Computed values

tetragonal RhCa₂H₅ [I4mm]; r2SCAN with spin–orbit coupling; SOC-induced valence-band spin splitting 7 meV; valence-band spin-splitting coefficient α 0.16 eV Å; spin splitting of the conduction band 0.00 meV
cubic AgFr₂SbCl₆ [Fm3̄m]; r2SCAN with spin–orbit coupling; SOC-induced valence-band spin splitting 0.00 meV; valence-band spin-splitting coefficient α 0.00 eV Å; spin splitting of the conduction band 0.00 meV; conduction band spin splitting parameter αc 0.00 eV Å
monoclinic ZnLi₄Cl₆ [Cc]; r2SCAN with spin–orbit coupling; SOC-induced valence-band spin splitting 0.00 meV; valence-band spin-splitting coefficient α 0.06 eV Å; spin splitting of the conduction band 0.00 meV
hexagonal CsLiN₂H₄ [P6₂22]; r2SCAN with spin–orbit coupling; SOC-induced valence-band spin splitting 0.00 meV; spin splitting of the conduction band 0.00 meV
monoclinic HfTl₂Sb₂O₆ [C2/m]; r2SCAN with spin–orbit coupling; SOC-induced valence-band spin splitting 0.00 meV; valence-band spin-splitting coefficient α 0.00 eV Å; spin splitting of the conduction band 0.00 meV; conduction band spin splitting parameter αc 0.00 eV Å
orthorhombic C₁₀H₁₀AgBF₄N₄S [P2₁2₁2]; r2SCAN with spin–orbit coupling; SOC-induced valence-band spin splitting 14 meV; valence-band spin-splitting coefficient α 0.10 eV Å; spin splitting of the conduction band 0.00 meV
monoclinic AlAgBa₂S₄ [P2₁/c]; r2SCAN with spin–orbit coupling; SOC-induced valence-band spin splitting 0.00 meV; valence-band spin-splitting coefficient α 0.00 eV Å; spin splitting of the conduction band 0.00 meV; conduction band spin splitting parameter αc 0.00 eV Å
orthorhombic BiCaSrSbO₆ [P222]; r2SCAN with spin–orbit coupling; SOC-induced valence-band spin splitting 0.00 meV; spin splitting of the conduction band 0.00 meV; conduction band spin splitting parameter αc 0.15 eV Å
YAsO3 [R-3]; r2SCAN with spin–orbit coupling; SOC-induced valence-band spin splitting 0.00 meV; valence-band spin-splitting coefficient α 0.00 eV Å; spin splitting of the conduction band 0.00 meV; conduction band spin splitting parameter αc 0.00 eV Å
Rb3HTe2O8 [C2/m]; r2SCAN with spin–orbit coupling; SOC-induced valence-band spin splitting 0.00 meV; valence-band spin-splitting coefficient α 0.00 eV Å; spin splitting of the conduction band 0.00 meV; conduction band spin splitting parameter αc 0.00 eV Å
trigonal ScHgKCl₆ [P3̄1c]; r2SCAN with spin–orbit coupling; SOC-induced valence-band spin splitting 0.00 meV; valence-band spin-splitting coefficient α 0.00 eV Å; spin splitting of the conduction band 0.00 meV; conduction band spin splitting parameter αc 0.00 eV Å
orthorhombic PdCa₂SrO₅ [Immm]; r2SCAN with spin–orbit coupling; SOC-induced valence-band spin splitting 0.00 meV; valence-band spin-splitting coefficient α 0.00 eV Å; spin splitting of the conduction band 0.00 meV; conduction band spin splitting parameter αc 0.00 eV Å
cubic Cs₂Ba₂C₃O₉ [I2₁3]; r2SCAN with spin–orbit coupling; SOC-induced valence-band spin splitting 0.00 meV; spin splitting of the conduction band 4 meV
monoclinic GaPSe₂S₂ [C2]; r2SCAN with spin–orbit coupling; SOC-induced valence-band spin splitting 3 meV; valence-band spin-splitting coefficient α 0.12 eV Å; spin splitting of the conduction band 0.00 meV; conduction band spin splitting parameter αc 0.07 eV Å
Rb5HCl4 [Immm]; r2SCAN with spin–orbit coupling; SOC-induced valence-band spin splitting 0.00 meV; valence-band spin-splitting coefficient α 0.00 eV Å; spin splitting of the conduction band 0.00 meV; conduction band spin splitting parameter αc 0.00 eV Å
monoclinic Mg₃AsP [P2₁/m]; r2SCAN with spin–orbit coupling; SOC-induced valence-band spin splitting 0.00 meV; valence-band spin-splitting coefficient α 0.00 eV Å; spin splitting of the conduction band 0.00 meV; conduction band spin splitting parameter αc 0.00 eV Å